DFT results

Within DFT (r2SCAN), tetragonal Fe6CoGe (space group P4/mmm) is found to have a bulk modulus B0 of 165 GPa.

monoclinic TlWCl6 (space group Cm) was studied in DFT (r2SCAN), where its mean atomic volume equals 29.9 Å3/atom.